DFT-r2SCAN gives an In atom (neighbours O at 2.10, 2.11, 2.13 and 2.14 Å; nearest metal In at 3.12 Å; 2.18 Å from the defect) with the most spin in its sphere at an O vacancy (charge +1; the missing O was bonded to 2 In, 1 Ga and 1 Zn; nearest metals Ga at 1.9 Å, Zn at 2.0 Å, In at 2.2 Å, In at 2.3 Å and In at 3.7 Å) in a-InGaZnO4 (cooling rate 270 K/ps) (remark: not checked against measurements; a learned potential made the glass; it may ionize in a larger cell; this method's Ga and In couplings were 30 to 70% too small in two measured radicals; the isotropic part lacks core polarization; this form is never the stable one in HSE06) an A_iso(¹¹⁵In) of 1480 MHz, a ¹¹⁵In hyperfine coupling tensor principal component (smallest in magnitude) of 1455 MHz, a ¹¹⁵In HFCC (intermediate-magnitude principal component) of 1457 MHz and a ¹¹⁵In hyperfine interaction along the principal axis of strongest coupling of 1528 MHz.